First-principles data

- Co3PtNi2 (P3m1): PET-OMat-S (machine-learned potential) heat of formation 0.04 eV atom⁻¹
- MgZnGe2As4 (I-4): WC heat of formation -0.17 eV atom⁻¹
- AlIn4P3Sb2 (No. 8): PET-OMAD-S (machine-learned potential) heat of formation -0.17 eV atom⁻¹
- NPdTi2 (No. 194): vdW-DF-cx (remark: doubtful: it includes the strain energy of another functional's geometry) heat of formation -1.38 eV atom⁻¹
- AsCu3S2Se2 (No. 35): DFT (r2SCAN) heat of formation -0.23 eV atom⁻¹
- AuInTe2 (No. 1): PET-OMAD-S (machine-learned potential) heat of formation -0.12 eV atom⁻¹
- MoNb3Ta2 (No. 38): hybrid DFT (HSE06) heat of formation -0.06 eV atom⁻¹
- C2InNb4Zn (No. 187): SCAN heat of formation -0.49 eV atom⁻¹
- Co6Cr3GaIn2 (No. 71): hybrid DFT (HSE06) (remark: doubtful) heat of formation 0.03 eV atom⁻¹
- CdPb2Zn2Se5 (R3m): DFT (LDA) (remark: doubtful: it includes the strain energy of another functional's geometry) heat of formation -0.39 eV atom⁻¹
- AsGa2In2Sb3 (No. 5): hybrid DFT (HSE06) heat of formation -0.26 eV atom⁻¹
- Ga2MgTe4 (No. 111): DFT-PBEsol heat of formation -0.42 eV atom⁻¹
- F4InLi (No. 65): PET-MAD-S 1.6 (machine-learned potential) heat of formation -2.93 eV atom⁻¹
- Se2V3 (No. 139): r²SCAN+rVV10 heat of formation -0.62 eV atom⁻¹
- ZnInGaSe4 (I-4): DFT (r2SCAN) heat of formation -0.76 eV atom⁻¹
- NNbSiW (No. 25): hybrid DFT (HSE06) (remark: doubtful: it includes the strain energy of another functional's geometry) heat of formation -0.25 eV atom⁻¹